Calculated properties

In2TeS2(112) surface in I41md, no. 109
functional: r2SCAN+rVV10
surface formation energy: 0.59 J/m^2

SnRuMn6 in P4/m, no. 83
functional: DFT-r2SCAN
ρ: 7.54 g cm⁻³
crystal binding energy relative to isolated atoms: 3.69 eV per atom
electronic DOS g(EF): 0.701 per eV per atom

Pd12NiMg3B2 in R3m, no. 160, double counting: fixed, bands: pbesol, kelvin: 600
functional: PBEsol+DMFT at 600 K with a fixed double counting, paramagnetic
Eg (DMFT, paramagnetic): 0.0 eV
DMFT quasiparticle mass enhancement m*/mb: 1.40
Sommerfeld coefficient γ per formula unit from DMFT: 24.2 mJ/(mol K²)
largest long-time local moment (z component, paramagnetic DMFT): 0.50 Bohr magnetons
largest equal-time local moment along one axis in DMFT: 1.05 Bohr magnetons

Nb12Mn3Fe in Fm-3, double counting: fixed, bands: r2scan, kelvin: 600
functional: r2SCAN+DMFT at 600 K with a fixed double counting, paramagnetic
Eg (DMFT, paramagnetic): 0.0 eV
DMFT quasiparticle mass enhancement m*/mb: 1.33
Sommerfeld coefficient γ per formula unit from DMFT: 44.0 mJ/(mol K²)
largest long-time local moment (z component, paramagnetic DMFT): 0.83 Bohr magnetons
largest equal-time local moment along one axis in DMFT: 2.30 Bohr magnetons

NbOsK2O6 in Fm-3m, no. 225
functional: r2SCAN+rVV10
total magnetic moment per atom: 0.00 μB per atom

SnRb2O3(110) surface in Cmcm, no. 63
functional: DFT-r2SCAN
ionization potential (IP): 3.24 eV

CsCrAs in P4/nmm
functional: DFT-r2SCAN
bulk elastic modulus: 19 GPa

CsTe3I in P2, no. 3
functional: DFT-r2SCAN
total magnetic moment per atom: 0.00 μB per atom

Sc3N in P-3m1, (10-10) surface
functional: DFT-r2SCAN
surface formation energy: 1.46 J/m^2

MnAg2CO2F6(011) surface in P-1, no. 2
functional: DFT-r2SCAN
surface formation energy: 0.16 J/m^2

Ca3RuInP4 in Cmc21
functional: DFT-r2SCAN
average volume per atom: 22.4 Å³/atom

ZnAg2Tc in P2/m, no. 10
functional: DFT-r2SCAN
total magnetic moment per atom: 0.00 μB per atom

BiSnCl5 in P21
functional: r2SCAN+rVV10
average volume per atom: 26.2 Å³/atom

CdRuY4(111) surface in F-43m, no. 216
functional: DFT-r2SCAN
surface formation energy: 1.05 J/m^2

Ta2HfSrO6 in Pmmm, no. 47
functional: r2SCANh
computed energy band gap: 0.27 eV

Fe9Si in R-3m, no. 166, double counting: fixed, bands: pbesol, kelvin: 600
functional: PBEsol+DMFT at 600 K with a fixed double counting
spectral weight on magnetic ions normalised to the total at the poorer edge of the DMFT energy gap, assigned 0 if there is no gap or a broad band sets it: 0.00 %
DMFT average long-lived local moment per Fe atom: 1.68 Bohr magnetons

AlCoO3 in R3c, no. 161
functional: r2SCAN+U
bulk elastic modulus: 263 GPa

AlMn3NaO8 in P21, no. 4
functional: DFT-HSE06
remark: the magnetic order is undecided
total magnetic moment per atom: 0.00 μB per atom

Ir4Ge3 in P21/m, no spin
functional: DFT-r2SCAN
ρ: 15.05 g cm⁻³
crystal binding energy relative to isolated atoms: 5.92 eV per atom
electronic DOS g(EF): 0.585 per eV per atom

NiCuF7 in Imma, no. 74
functional: DFT-r2SCAN
bulk elastic modulus: 45 GPa

Cu2O(NO3)F in Fdd2, (010) surface
functional: r2SCAN+rVV10
ionization potential (IP): 6.00 eV

Rh2Mo in Cmcm, no. 63
functional: DFT-r2SCAN
average volume per atom: 14.2 Å³/atom

AlScYbSi2 in P42/mnm, no. 136
functional: DFT-r2SCAN
computed energy band gap: 0.00 eV

Fe6MoTi2 in P63/mmc, no. 194
functional: DFT-r2SCAN
ρ: 7.37 g cm⁻³
energy relative to competing phases: 70 meV per atom
crystal binding energy relative to isolated atoms: 4.85 eV per atom
electronic DOS g(EF): 0.80 per eV per atom